Computed values

Crystal  Space group  Case  Theory  Result
ordered InP0.75As0.25  Pmm2  Se incorporated on the As sublattice, 1 out of 4  MACE-MPA-0 (machine-learned potential)  substitution energy -0.28 eV
RuFeTe4  P2/m  neutral Te vacancy (4-fold site), 24-atom cell  HSE06  computed widest gap in the density of states around E_F 0.626 eV; computed energy separation between the highest filled and lowest empty states 0.626 eV
GaB4P4Sb  I-4  neutral Sb-on-P antisite defect, 30-atom cell, chemical potentials of the pure elements  SevenNet-l3i5 (machine-learned potential)  defect formation enthalpy ΔH_f 2.05 eV
In2Al2PSb3  P1  As substituting for Sb (site 1 of 3), 1 in 12  HISS  computed widest gap in the density of states around E_F 1.147 eV; computed energy separation between the highest filled and lowest empty states 1.147 eV